Computed values

We ran RPBE on a (100) slab of IrSb$_2$ [P2$_1$/c] and found that its RPBE ΔE$_{ads}$(*H) is -0.32 eV.
When skutterudite Sn$_3$Ir$_2$Se$_3$ is calculated with r2SCAN+rVV10, the ΔE$_f$ is -0.53 eV per atom.
When Sr3AcMnFeTi2O12 [I41/amd] is calculated with r²SCAN, the G-modulus is 109 GPa and the E-modulus is 271 GPa.
We ran GGA-PBEsol on Li$_2$Ti$_9$N$_{12}$ [C2/m] and found that its bulk elastic modulus is 157 GPa.